1L PbI<sub>2</sub>/HfTe<sub>2</sub> / r²SCAN+rVV10 / unrelaxed work of adhesion: 0.180 J/m^2 / out-of-plane spacing between the 2D layer and the electrode: 3.71 Å / contact work function: 4.88 eV / E<sub>vac</sub>(with sheet) − E<sub>vac</sub>(without sheet): -0.0723 eV
monolayer PtTe2 on Ir(111) / r²SCAN+rVV10 / unrelaxed work of adhesion: 1.88 J/m^2 / out-of-plane spacing between the 2D layer and the electrode: 2.43 Å / contact work function: 5.62 eV / E<sub>vac</sub>(with sheet) − E<sub>vac</sub>(without sheet): -0.866 eV
1L PtTe<sub>2</sub>/AuIn<sub>2</sub>(111) / r²SCAN+rVV10 / unrelaxed work of adhesion: 0.612 J/m^2 / out-of-plane spacing between the 2D layer and the electrode: 2.69 Å / contact work function: 4.19 eV / E<sub>vac</sub>(with sheet) − E<sub>vac</sub>(without sheet): 0.312 eV
1L MoSe<sub>2</sub>/Cu(111) / r²SCAN+rVV10 / unrelaxed work of adhesion: 0.913 J/m^2 / out-of-plane spacing between the 2D layer and the electrode: 2.49 Å / contact work function: 4.96 eV / E<sub>vac</sub>(with sheet) − E<sub>vac</sub>(without sheet): -0.573 eV
monolayer HfSe2 on VS2 / r²SCAN+rVV10 / unrelaxed work of adhesion: 0.274 J/m^2 / out-of-plane spacing between the 2D layer and the electrode: 3.32 Å / contact work function: 5.68 eV / E<sub>vac</sub>(with sheet) − E<sub>vac</sub>(without sheet): -0.150 eV
1L ZrNCl/Ca<sub>2</sub>N / r²SCAN+rVV10 (remark: the sheet didn't stay whole) / unrelaxed work of adhesion: 2.34 J/m^2 / out-of-plane spacing between the 2D layer and the electrode: 2.17 Å / contact work function: 3.59 eV / E<sub>vac</sub>(with sheet) − E<sub>vac</sub>(without sheet): 0.638 eV
1L PtSe<sub>2</sub>/Os(0001) / r²SCAN+rVV10 / unrelaxed work of adhesion: 1.73 J/m^2 / out-of-plane spacing between the 2D layer and the electrode: 2.36 Å / contact work function: 5.50 eV / E<sub>vac</sub>(with sheet) − E<sub>vac</sub>(without sheet): -0.423 eV
1L WS<sub>2</sub>/Sn(100) / r²SCAN+rVV10 / unrelaxed work of adhesion: 0.374 J/m^2 / out-of-plane spacing between the 2D layer and the electrode: 3.39 Å / contact work function: 4.24 eV / E<sub>vac</sub>(with sheet) − E<sub>vac</sub>(without sheet): 0.225 eV
1L SnS<sub>2</sub>/Ti<sub>3</sub>C<sub>2</sub>Cl<sub>2</sub> / r²SCAN+rVV10 / unrelaxed work of adhesion: 0.233 J/m^2 / out-of-plane spacing between the 2D layer and the electrode: 3.36 Å / contact work function: 4.50 eV / E<sub>vac</sub>(with sheet) − E<sub>vac</sub>(without sheet): 0.697 eV
monolayer WSi2N4 on Ag(111) / r²SCAN+rVV10 / unrelaxed work of adhesion: 0.456 J/m^2 / out-of-plane spacing between the 2D layer and the electrode: 3.07 Å / contact work function: 4.55 eV / E<sub>vac</sub>(with sheet) − E<sub>vac</sub>(without sheet): -1.10 eV
monolayer InSe on Au(111) / r²SCAN+rVV10 / unrelaxed work of adhesion: 0.536 J/m^2 / out-of-plane spacing between the 2D layer and the electrode: 2.80 Å / contact work function: 5.20 eV / E<sub>vac</sub>(with sheet) − E<sub>vac</sub>(without sheet): -0.658 eV
1L InSe/TiN(110) / r²SCAN+rVV10 (remark: the sheet didn't stay whole) / unrelaxed work of adhesion: 2.22 J/m^2 / out-of-plane spacing between the 2D layer and the electrode: 2.42 Å / contact work function: 3.07 eV / E<sub>vac</sub>(with sheet) − E<sub>vac</sub>(without sheet): 1.72 eV
1L phosphorene/As(0001) / r²SCAN+rVV10 / unrelaxed work of adhesion: 0.317 J/m^2 / out-of-plane spacing between the 2D layer and the electrode: 3.32 Å / contact work function: 4.40 eV / E<sub>vac</sub>(with sheet) − E<sub>vac</sub>(without sheet): 0.150 eV
1L BiOCl/ZrSiS / r²SCAN+rVV10 / unrelaxed work of adhesion: 0.231 J/m^2 / out-of-plane spacing between the 2D layer and the electrode: 3.23 Å / contact work function: 4.82 eV / E<sub>vac</sub>(with sheet) − E<sub>vac</sub>(without sheet): -0.0192 eV
1L MoS<sub>2</sub>/NiSi<sub>2</sub>(110) / r²SCAN+rVV10 / unrelaxed work of adhesion: 0.373 J/m^2 / out-of-plane spacing between the 2D layer and the electrode: 3.25 Å / contact work function: 4.94 eV / E<sub>vac</sub>(with sheet) − E<sub>vac</sub>(without sheet): -0.00199 eV
1L MoS<sub>2</sub>/Ag(111) / r²SCAN+rVV10 / unrelaxed work of adhesion: 0.724 J/m^2 / out-of-plane spacing between the 2D layer and the electrode: 2.67 Å / contact work function: 4.54 eV / E<sub>vac</sub>(with sheet) − E<sub>vac</sub>(without sheet): 0.00879 eV